| Compound | Case | Method | Lower frequency of the two O modes orthogonal to the reaction coordinate in a rigid host [cm⁻¹] | Higher of the two O vibrational frequencies perpendicular to the path (host atoms fixed) [cm⁻¹] |
|---|---|---|---|---|
| the transition state for diffusion of O into the Si/Ti-terminated C54-TiSi2(131) surface | axes a < b < c, the most weakly bound atom of an adsorbed layer of 9.5 O atoms/nm² (7 per cell), with the others left on the surface, between its most stable site on the surface and that up to 2.15 Å deep | rev-vdW-DF2 | 349 | 619 |